DFT results

compound  case  theory  remark  EB(Ga 2p) − ⟨EB(Ga 2p, defect-free film)⟩ [eV]
amorphous InGaZnO4 with a low mass density of 4.75 g cm⁻³  Ga atom (neighbours O at 1.83, 1.85 and 1.86 Å; H at 1.69 Å; nearest metal In at 2.97 Å; 1.69 Å from the defect) at an O vacancy holding two H (charge +2; as one H on metal and a hydroxyl; the missing O was bonded to 2 In, 1 Ga and 1 Zn; nearest metals Ga at 1.9 Å, In at 2.2 Å, In at 2.6 Å, Zn at 2.6 Å and Zn at 3.5 Å)  r2SCAN ΔSCF  not checked against measurements; a learned potential made the glass; without the cell's charged background, about 0.2 eV higher per unit of positive charge  0.45